Calculated properties

A complex of substitutional C on the N site and substitutional C on the N site (C(N)–C(N)) in wurtzite AlN [P63mc] (charge +3, spin 1/2, about Cs symmetry, nucleus: Al with 4 N at 1.87 to 1.91 Å, 3.8 Å from the atom with the most spin, mean of 2 alike) was studied in DD-PBE0 on HSE06 geometries (remark: the isotropic part lacks core polarization), where its isotropic ²⁷Al hyperfine coupling a equals 4.76 MHz and its axial ²⁷Al hyperfine coupling b (A∥ = a + 2b) equals 0.41 MHz.